| crystal | symmetry | theory | result |
|---|---|---|---|
| Y2TiPd3Ga4 | P-4m2, No. 115 | r²SCAN | shear modulus μ 22.9 GPa; elastic modulus 64.2 GPa; Poisson's coefficient ν 0.40; ρ 7.36 g/cm3; bulk modulus (K) 111 GPa; A^U 2.1 |
| Zr2ZnN | Cmcm, No. 63 | r²SCAN | Bader partial charge averaged over Zr sites 1.47 e; Bader partial charge averaged over Zn sites -0.96 e; Bader partial charge averaged over N sites -1.97 e |
| Hf2Pd9Ag | P4/mmm, No. 123 | r²SCAN | per-atom electron population of the occupied Hf(5d) states 2.7; hafnium 5d band centre (filled states only, Fermi level at zero) -3.18 eV; per-atom electron population of the occupied Pd(4d) states 9.3; palladium 4d band centre (filled states only, Fermi level at zero) -2.78 eV; per-atom electron population of the occupied Ag(4d) states 9.8; silver 4d band centre (filled states only, Fermi level at zero) -4.15 eV |
| SrZnMn(PO4)2 | P-1, No. 2 | r2SCAN+U | logarithmic volume derivative of the magnetic moment 0.04; bulk modulus (K) 81.3 GPa |